First-principles data

TaAgAu2 (R3m) by r2SCAN -> number of 5d electrons per tantalum atom in filled states 4.1, mean energy of the filled tantalum 5d states measured from the Fermi level -2.53 eV, number of 4d electrons per silver atom in filled states 9.9, mean energy of the filled silver 4d states measured from the Fermi level -4.61 eV, number of 5d electrons per gold atom in filled states 9.6, mean energy of the filled gold 5d states measured from the Fermi level -5.00 eV